## 2H-WSe2 (space group P63/mmc), P on Se's site, net spin 1 μB at charge 0 and 0 μB at charge -1
DD-r2SCAN results
remark: depends on the cell's size
configuration-coordinate difference ΔQ between the q = 0 and q = -1 equilibrium geometries: 0.84 amu^½ Å
maximum atomic displacement between charge states 0 and -1: 0.04 Å

## sinoite (Si2N2O), Sb at the Si position (Sb_Si), net spin 1 μB at charge -2 and 0 μB at charge -3, in a metastable form at charge -3
DD-r2SCAN results
remark: one charge is never the lowest (negative U); the same atoms are lower as another defect
configuration-coordinate difference ΔQ between the q = -2 and q = -3 equilibrium geometries: 3.04 amu^½ Å
maximum atomic displacement between charge states -2 and -3: 0.48 Å

## alpha-quartz SiO2 (space group P3221), Ag on Si's site, net spin 1 μB at charge -2 and 0 μB at charge -3, in a metastable form at charge -2
DD-r2SCAN results
remark: an unsure charge correction
configuration-coordinate difference ΔQ between the q = -2 and q = -3 equilibrium geometries: 11.39 amu^½ Å
maximum atomic displacement between charge states -2 and -3: 0.95 Å

## β-Si3N4, Al-Si pair (Al_Si–Si_N), on the N site with 3 Si neighbours at a mean 1.73 Å, net spin 1 μB at charge +1 and 0 μB at charge 0
DD-r2SCAN results
remark: one charge is never the lowest (negative U); the pair isn't bound at some charges
configuration-coordinate difference ΔQ between the q = +1 and q = 0 equilibrium geometries: 1.85 amu^½ Å
maximum atomic displacement between charge states +1 and 0: 0.27 Å

## 4H-SiC, P-vacancy pair (P_Si–Vac_Si), on the hexagonal site of Si and the quasi-cubic site of Si, net spin 2 μB at charge +1 and 3 μB at charge 0, in a metastable form at charge +1
DD-r2SCAN results
remark: the same atoms are lower as another defect; may be a broken-symmetry spin state; the spin is unsure
configuration-coordinate difference ΔQ between the q = +1 and q = 0 equilibrium geometries: 0.78 amu^½ Å
maximum atomic displacement between charge states +1 and 0: 0.12 Å

## rutile SnO2 (space group P42/mnm, tetragonal), Bi at the Sn position (Bi_Sn), net spin 0 μB at charge +1 and 1 μB at charge 0
HSE results
configuration-coordinate difference ΔQ between the q = +1 and q = 0 equilibrium geometries: 1.35 amu^½ Å
maximum atomic displacement between charge states +1 and 0: 0.10 Å

## interstitial oxygen near the interface between amorphous ZrO2 and the underlying amorphous Al2O3, 0.9 Å into the amorphous Al2O3 from interface 1, bonded to 2 Al + 1 Zr at charge +2, bonded to 3 Al at charge -2
HSE results
remark: one site in one model; a metastable level; the defect moves or rebonds away from this site; its depth differs with its charge; this method missed its lab check; includes rebonding
configuration-coordinate difference ΔQ between the 0 and -1 charge states: 21.1 amu^½ Å

## diamond (C), As-H pair (As_C–H_i), net spin 0 μB at charge +2 and 1 μB at charge +1
r²SCAN results
remark: the pair isn't bound at some charges
configuration-coordinate difference ΔQ between the q = +2 and q = +1 equilibrium geometries: 1.18 amu^½ Å
maximum atomic displacement between charge states +2 and +1: 0.51 Å

## monoclinic ZrO2 (space group P21/c), Tc on Zr's site, net spin 1 μB at charge +2 and 2 μB at charge +1
r²SCAN results
configuration-coordinate difference ΔQ between the q = +2 and q = +1 equilibrium geometries: 1.81 amu^½ Å
maximum atomic displacement between charge states +2 and +1: 0.10 Å

## rutile TiO2, Au at the Ti position (Au_Ti), net spin 0 μB at charge -1 and 1 μB at charge -2
DD-r2SCAN results
remark: depends on the cell's size; a lower state was found
configuration-coordinate difference ΔQ between the q = -1 and q = -2 equilibrium geometries: 1.80 amu^½ Å
maximum atomic displacement between charge states -1 and -2: 0.14 Å

## diamond cubic Si (space group Fd-3m, cubic), Ge-F pair (Ge_Si–F_i), net spin 1 μB at charge 0 and 0 μB at charge -1, in a metastable form at charge 0
HISS results
remark: one charge is never the lowest (negative U); the pair isn't bound at some charges
configuration-coordinate difference ΔQ between the q = 0 and q = -1 equilibrium geometries: 1.86 amu^½ Å
maximum atomic displacement between charge states 0 and -1: 0.16 Å

## Si on Hf's site near the interface of monoclinic HfO2(001) on amorphous SiO2, 0.4 Å into the monoclinic HfO2 from interface 2, at a site bonded to 7 O
HSE results
remark: one site in one model; a metastable level; includes a wider rearrangement of the stack; involves a charge at which the stack's own anions bond to each other; this method missed its lab check; includes rebonding
configuration-coordinate difference ΔQ between the +2 and +1 charge states: 11.9 amu^½ Å

## bixbyite In2O3 (space group Ia-3), Ru on In's site, on the In site with 6 O neighbours at a mean 2.18 Å, net spin 2 μB at charge +1 and 1 μB at charge 0
DD-r2SCAN results
configuration-coordinate difference ΔQ between the q = +1 and q = 0 equilibrium geometries: 1.40 amu^½ Å
maximum atomic displacement between charge states +1 and 0: 0.13 Å

## zinc-blende GaAs (space group F-43m), Na on Ga's site, net spin 1 μB at charge -1 and 0 μB at charge -2
r²SCAN results
configuration-coordinate difference ΔQ between the q = -1 and q = -2 equilibrium geometries: 4.22 amu^½ Å
maximum atomic displacement between charge states -1 and -2: 0.36 Å

## alpha-GaN, In-N pair (In_Ga–N_i), net spin 1 μB at charge 0 and 0 μB at charge -1
DD-r2SCAN results
remark: the pair isn't bound at some charges
configuration-coordinate difference ΔQ between the q = 0 and q = -1 equilibrium geometries: 2.55 amu^½ Å
maximum atomic displacement between charge states 0 and -1: 0.24 Å

## hexagonal La2O3 (space group P-3m1), interstitial O, net spin 1 μB at charge -1 and 0 μB at charge -2
DD-r2SCAN results
remark: one charge is never the lowest (negative U)
configuration-coordinate difference ΔQ between the q = -1 and q = -2 equilibrium geometries: 3.98 amu^½ Å
maximum atomic displacement between charge states -1 and -2: 0.19 Å

## cubic GaP, Rh at the Ga position (Rh_Ga), net spin 2 μB at charge 0 and 3 μB at charge -1, in a metastable form at charge 0
r²SCAN results
configuration-coordinate difference ΔQ between the q = 0 and q = -1 equilibrium geometries: 1.74 amu^½ Å
maximum atomic displacement between charge states 0 and -1: 0.10 Å

## 2H-MoS2, C at the S position (C_S), net spin 0 μB at charge 0 and 1 μB at charge -1
r²SCAN results
configuration-coordinate difference ΔQ between the q = 0 and q = -1 equilibrium geometries: 0.77 amu^½ Å
maximum atomic displacement between charge states 0 and -1: 0.12 Å

## vacant N site near the boundary between HfO2 and GaN(0001), 6.2 Å into the GaN from interface 2, the N face, (000-1), of GaN against HfO2, at a site bonded to 4 Ga
HSE results
remark: one site in one model; this method missed its lab check; includes rebonding
configuration-coordinate difference ΔQ between the +3 and +1 charge states: 9.1 amu^½ Å

## V_O defect in the interface region of a-HfO2 on a-Al2O3, 5.0 Å into the amorphous Al2O3 from interface 1, at a site bonded to 3 Al
HSE results
remark: one site in one model; includes a wider rearrangement of the stack; a lower state of another sort isn't counted; not converged with the cell's size; an unsure charge correction; a lower structure may be missing; this method missed its lab check; includes rebonding
configuration-coordinate difference ΔQ between the +2 and 0 charge states: 28.2 amu^½ Å

## α-Al2O3, Ge-vacancy pair (Ge_Al–Vac_O), net spin 0 μB at charge -1 and 1 μB at charge -2
r²SCAN results
configuration-coordinate difference ΔQ between the q = -1 and q = -2 equilibrium geometries: 7.22 amu^½ Å
maximum atomic displacement between charge states -1 and -2: 0.76 Å

## β-Ga2O3, N-H pair (N_O–H_i), on the O site with 3 Ga neighbours at a mean 1.87 Å, net spin 0 μB at charge +2 and 1 μB at charge +1, in a metastable form at charge +1
DD-r2SCAN results
remark: one charge is never the lowest (negative U); the pair isn't bound at some charges
configuration-coordinate difference ΔQ between the q = +2 and q = +1 equilibrium geometries: 4.21 amu^½ Å
maximum atomic displacement between charge states +2 and +1: 0.58 Å

## w-AlN, Mo at the Al position (Mo_Al), net spin 0 μB at charge +3 and 1 μB at charge +2
r²SCAN results
configuration-coordinate difference ΔQ between the q = +3 and q = +2 equilibrium geometries: 1.05 amu^½ Å
maximum atomic displacement between charge states +3 and +2: 0.08 Å

## o-HfO2 (space group Pca21, orthorhombic), W at the Hf position (W_Hf), net spin 0 μB at charge +2 and 1 μB at charge +1
DD-r2SCAN results
configuration-coordinate difference ΔQ between the q = +2 and q = +1 equilibrium geometries: 2.06 amu^½ Å
maximum atomic displacement between charge states +2 and +1: 0.13 Å